Computed values

We ran MACE-MPA-0 (machine-learned potential) on intermetallic NiSn4 in #68 and found that its formation enthalpy is -0.11 eV atom⁻¹. When SiZrO4 in #65 is calculated with LDA, the formation enthalpy is -3.29 eV atom⁻¹. When SiZrO4 (α, I41/amd) is measured, the formation enthalpy is -2031.2 kJ/mol (298 K). When Ga3PAsSb in #44 is calculated with PET-OMAD-S+D3(BJ) (machine-learned potential), the formation enthalpy is -0.20 eV atom⁻¹. We ran PET-OMat-S (machine-learned potential) on GaB7N4Sb4 in #25 (remark: doubtful: it includes the strain energy of another functional's geometry) and found that its formation enthalpy is 0.29 eV atom⁻¹.